Simulation summary

4H-PbI<sub>2</sub>, two-dimensional crystal, 2L by PBE0@PBE => CBM depth below vacuum 3.32 eV